First-principles data

When KMgInSb2 [P3m1, No. 156] is calculated with HSEsol, the calculated minimum direct band gap is 0.23 eV, the calculated density is 4.35 g cm⁻³ and the energy relative to competing phases is 11 meV/atom.
When RaHgSe2 [Pmc2_1, No. 26] is calculated with DFT-HSE06, the calculated minimum direct band gap is 1.57 eV.